a-Al25Hf12.5O62.5 (at.%), Co dopant on a Hf site (Co_Hf) by HSE06 (remark: this method failed its lab check; a learned potential made the glass; the carrier often lies away from the defect) -> standard deviation over sites of the +1/0 transition level above the valence band edge 0.38 eV, standard deviation over sites of the +1/-1 transition level above the valence band edge 0.29 eV
amorphous HfSiO4, W on Hf's site by HSE06 (remark: this method failed its lab check; a learned potential made the glass) -> standard deviation over sites of the +2/+1 transition level above the valence band edge 0.27 eV, standard deviation over sites of the +1/0 transition level above the valence band edge 0.17 eV, standard deviation over sites of the 0/-1 transition level above the valence band edge 0.19 eV